DFT results

compound	system	theory	remark	ΔE_B(Al 2p) referenced to the average line position inside the a-Al2O3 layer without the defect [eV]	Al 2p core-level shift in the initial-state approximation, relative to the average for atoms inside the amorphous Al2O3 in the absence of the defect [eV]	screening contribution to the Al 2p binding-energy shift with respect to the average inside the a-Al2O3 without the defect [eV]
Al2O3/Si(001) stack	Al atom (bonded to 4 O at 1.73 to 1.86 Å; 4.3 Å from the defect's centre; 3.2 Å into the amorphous Al2O3 from the interface) at a Si dangling bond (backed by two Si and one O) (charge -1; 0.6 Å into the Si from the interface) in a stack	PBEsol ΔSCF on HSE06 geometries	atoms' shifts narrowly missed their lab check; one small model of the interface; the frozen core made Al's shifts 12% off in test molecules	-0.81	-0.66	-0.15